{"compound": "Ru", "space_group": "P6_3/mmc, No. 194", "system": "W impurity on the (0001) surface, unreconstructed stepped (01-19) surface, terraces averaging 10.5 Å in width between alternating A- and B-type steps, W adatom bound to the A-type step (close-packed, square microfacet), 1 W per 8.1 Å of step length", "method": "r2SCAN+rVV10 on rescaled PBEsol geometries", "atomic magnetic moment of tungsten [μB]": 0.0}
{"compound": "W at an Cu site in a-Cu50Zr50", "system": "site-averaged", "method": "DFT-r2SCAN", "remark": "a learned potential made the glass", "on-site magnetic moment of W [μB]": 0, "shortest W–X distance (X = any atom) [Å]": 2.58}